Calculated properties

## Be3(PO4)2 (beryllium phosphate) [C2/c]
r2SCAN meta-GGA results
elastic tensor component C11: 207 GPa
elastic tensor component C12: 80.3 GPa
elastic tensor component C13: 53.8 GPa
elastic tensor component C22: 234 GPa
elastic tensor component C23: 84.1 GPa
elastic tensor component C33: 160 GPa

## ordered Hf0.5Ti0.5O2 [P2/c]
r2SCAN meta-GGA results
elastic tensor component C44: 71.0 GPa
elastic tensor component C55: 83.7 GPa
elastic tensor component C66: 84.1 GPa
elastic tensor component C15: 16.8 GPa
elastic tensor component C25: -36.5 GPa
elastic tensor component C35: 0.6 GPa

## YMgCrS4 [Imma]
r2SCAN meta-GGA results
elastic tensor component C44: 35.1 GPa
elastic tensor component C55: 37.3 GPa
elastic tensor component C66: 17.6 GPa

## HfMn2Al5 [I4/mmm]
r2SCAN meta-GGA results
elastic tensor component C11: 215 GPa
elastic tensor component C12: 43.9 GPa
elastic tensor component C13: 55.0 GPa
elastic tensor component C33: 198 GPa
elastic tensor component C44: 105 GPa
elastic tensor component C66: 103 GPa

## NiCoTe2 [Ibam]
r2SCAN+rVV10 results
elastic tensor component C44: 19.9 GPa
elastic tensor component C55: 34.2 GPa
elastic tensor component C66: 16.6 GPa

## TlLa5S8 [I-4]
r2SCAN meta-GGA results
elastic tensor component C11: 119 GPa
elastic tensor component C12: 34.7 GPa
elastic tensor component C13: 40.2 GPa
elastic tensor component C33: 133 GPa
elastic tensor component C44: 30.9 GPa
elastic tensor component C66: 19.3 GPa

## MgBeO2 [Pna21]
r2SCAN meta-GGA results
elastic tensor component C44: 104 GPa
elastic tensor component C55: 79.7 GPa
elastic tensor component C66: 90.3 GPa

## Sc4CoRu [I422]
r2SCAN meta-GGA results
elastic tensor component C11: 142 GPa
elastic tensor component C12: 80.4 GPa
elastic tensor component C13: 46.3 GPa
elastic tensor component C33: 165 GPa
elastic tensor component C44: 8.6 GPa
elastic tensor component C66: 38.6 GPa

## C6H6BrClKNO3S [P21/c]
r2SCAN+rVV10 results
elastic tensor component C11: 39.5 GPa
elastic tensor component C12: 10.2 GPa
elastic tensor component C13: 10.9 GPa
elastic tensor component C22: 19.9 GPa
elastic tensor component C23: 10.3 GPa
elastic tensor component C33: 28.5 GPa

## TlSmTe2 [R-3m]
r2SCAN+rVV10 results
elastic tensor component C11: 62.8 GPa
elastic tensor component C12: 16.8 GPa
elastic tensor component C13: 25.1 GPa
elastic tensor component C33: 55.8 GPa
elastic tensor component C44: 29.7 GPa
elastic tensor component C14: 13.0 GPa

## PtSnF6 [C2/m]
r2SCAN+rVV10 results
elastic tensor component C44: 29.9 GPa
elastic tensor component C55: 17.2 GPa
elastic tensor component C66: 14.5 GPa
elastic tensor component C15: -5.6 GPa
elastic tensor component C25: -12.4 GPa
elastic tensor component C35: -5.6 GPa

## BaGa2O4 [Cc]
r2SCAN meta-GGA results
elastic tensor component C11: 89.3 GPa
elastic tensor component C12: 45.0 GPa
elastic tensor component C13: 74.9 GPa
elastic tensor component C22: 45.8 GPa
elastic tensor component C23: 22.8 GPa
elastic tensor component C33: 92.9 GPa

## Ba6YCu3O11 [Cm]
r2SCAN meta-GGA results
elastic tensor component C46: -0.2 GPa

## HfZr2CoCu2Al3 [Amm2]
r2SCAN meta-GGA results
elastic tensor component C11: 193 GPa
elastic tensor component C12: 118 GPa
elastic tensor component C13: 107 GPa
elastic tensor component C22: 215 GPa
elastic tensor component C23: 92.7 GPa
elastic tensor component C33: 221 GPa

## Mo2Rh5Pt5 [C2/m]
r2SCAN meta-GGA results
elastic tensor component C44: 182 GPa
elastic tensor component C55: 154 GPa
elastic tensor component C66: 160 GPa
elastic tensor component C15: -0.8 GPa
elastic tensor component C25: -2.1 GPa
elastic tensor component C35: -0.4 GPa

## Y2PtSe [Cmcm]
r2SCAN meta-GGA results
elastic tensor component C44: 45.2 GPa
elastic tensor component C55: 64.8 GPa
elastic tensor component C66: 26.9 GPa